crystal  space group  case  theory  density of electronic states g(E) within roughly 0.4 eV on either side of the Fermi level [states/eV per atom]
cubic RhPdCuAl  F-43m  neutral Cu-on-Rh antisite defect (Cu_{Rh}), 32-site supercell  PBEsol  0.285
tetragonal La2Zn4InGa3  P-4m2  neutral Zn vacancy defect (Vac_{Zn}) (site 1 of 3), 30-site supercell  HSE06  0.283